## ordered ZnS0.5Se0.5 (I-42d, No. 122)
MACE-MPA-0 (machine-learned potential) results
V/N: 21.9 A^3/atom

## Ta2W4Mo (R-3m, No. 166), under uniaxial strain of +1.6% in the [0001] direction
r2SCAN meta-GGA results
a-axis lattice constant: 4.483 Å
cell parameter along the c axis: 19.84 Å
crystallographic density Dx: 17.21 g/cm³
mean nearest-neighbor separation: 2.734 Å
shortest bond length from Mo to its first coordination sphere: 2.751 Å
maximum first-shell Mo–neighbour separation r_max: 2.803 Å